First-principles data

- NaGe (space group C2/c): r2SCAN+rVV10 magnetic moment 0.00 μB/atom
- beta-MoB (space group Cmcm), (130) surface: r2SCAN work function 4.71 eV